Calculations on Cr3MoTi2 (R-3m) with DFT-LDA yield an E_f of -0.05 eV/atom.
With PBEsol+D3(BJ), we obtain for AlAs4B3Ga2N2 (Cm) (remark: doubtful: it includes the strain energy of another functional's geometry) an E_f of -0.13 eV/atom.
Calculations on O8SnSr6 (Fm-3m) with r2SCAN meta-GGA yield an E_f of -2.79 eV/atom.
With HSE06 hybrid DFT, we obtain for Hg2MgS4Sn (Cm) an E_f of -0.53 eV/atom.
Calculations on Sc3As2Se (Immm) with r2SCAN+SOC yield a density of states N(E) averaged over approximately E_F ± 0.2 eV of 0.311 states/eV per atom.
Calculations on BrIRb2 (R-3m) with optB88-vdW yield a calculated energy band gap of 3.79 eV.
With SevenNet-l3i5 (machine-learned potential), we obtain for AlAs3Ga3Sb (P3m1) a lowest optical-branch frequency at the BZ center (negative for an imaginary mode) of 43.02 cm^-1.
With r2SCAN+D3(BJ), we obtain for SeTeTi (P-3m1) (in the HfSeTe lattice) a lowest optical-branch frequency at the BZ center (negative for an imaginary mode) of 17.04 cm^-1.